| Formula | Symmetry | Method | Remark | Hole effective mass (harmonic mean over directions) [m_e] |
|---|---|---|---|---|
| yttrium tantalate | P4̄m2, no. 115 | r²SCAN | - | 1.345 |
| β-Mn2V2O7 | C2/m | r²SCAN | doubtful | 0.657 |